P2Te3O11 [No. 14], (1 0 0) surface; r2SCAN; E_surf: 0.5 J/m2
ordered Pd3Ga0.5Al0.5 [No. 123], (0 0 1) surface; r2SCAN; E_surf: 1.4 J/m2
LuZnGaO4 [No. 160], (11-20) surface; r2SCAN; E_surf: 1.2 J/m2
Pb4Zr3TeO13 [No. 160], (10-17) surface; r2SCAN+rVV10; E_surf: 1.1 J/m2
SrAuGa [Pnma], (101) surface; r2SCAN; E_surf: 0.6 J/m2
MgPt2 [No. 227], (3 3 1) surface; r2SCAN; E_surf: 1.4 J/m2
RuCu2Ga7 [No. 128], (1 1 0) surface; r2SCAN; E_surf: 1.0 J/m2
ordered V3Ge0.5Si0.5 [No. 200], (2 2 1) surface; r2SCAN; E_surf: 2.5 J/m2
Ge2AsTe4 [No. 12], (5 1 -1) surface; r2SCAN+rVV10; E_surf: 0.3 J/m2
TaMo4 [I4/mmm], (116) surface; r2SCAN; E_surf: 3.3 J/m2
In10SnS14 [No. 6], (1 0 2) surface; r2SCAN (remark: perhaps lowered by a distortion); E_surf: 0.4 J/m2
Sn6S5 [C2/m], (11-1) surface; r2SCAN+rVV10 (remark: perhaps lowered by a distortion); E_surf: 0.2 J/m2
NbMo5 [No. 65], (1 1 1) surface; r2SCAN+rVV10; E_surf: 3.6 J/m2
rock-salt MgSe [Fm-3m], (100) surface; r2SCAN; E_surf: 0.4 J/m2
Sr2CaWO6 [No. 59], (1 0 1) surface; r2SCAN (remark: perhaps lowered by a distortion); E_surf: 0.9 J/m2
CoCu3Al6 [P3m1], (10-12) surface, no spin; r2SCAN; E_surf: 1.5 J/m2
lanthanum oxysulfate [No. 15], (3 1 0) surface; r2SCAN+rVV10; E_surf: 0.8 J/m2
ZnInGeAs3 [No. 122], (1 0 5) surface; r2SCAN; E_surf: 0.7 J/m2
BaNiO3 [P63cm], (21-30) surface, no spin; r2SCAN; E_surf: 0.9 J/m2
Ba3Si4P6 [No. 11], (0 1 0) surface; r2SCAN+rVV10; E_surf: 0.9 J/m2
Sc3P2Te [No. 194], (10-10) surface; r2SCAN; E_surf: 0.9 J/m2
Sc2Si [No. 62], (2 1 0) surface; r2SCAN+rVV10; E_surf: 1.6 J/m2
Ca4Hg3Bi [No. 139], (1 0 0) surface; r2SCAN; E_surf: 0.7 J/m2
Cu8Si [No. 139], (1 1 0) surface; r2SCAN; E_surf: 1.7 J/m2